r2SCAN+rVV10 gives Ca1 Sb4 Sr1 [P-1, No. 2] (-0.5% biaxial strain in the (001) plane) a volume per atom of 30 Å3/atom.
vdW-DF3-opt2 gives Co1 Si1 [C2/m, No. 12] a volume per atom of 12 Å3/atom.
r²SCAN predicts that Rb3Ag2AuCl6 [C2/m] has a minimum optical phonon frequency ω_min at the Γ point (imaginary modes negative) of 11.14 cm-1, a mean high-frequency relative permittivity of 2.194 and an isotropically averaged refractive index n(λ → ∞) of 1.481.
GGA-PBEsol predicts that CsNaOsO4 [I-4] has a formation energy per atom of -1.4 eV/atom.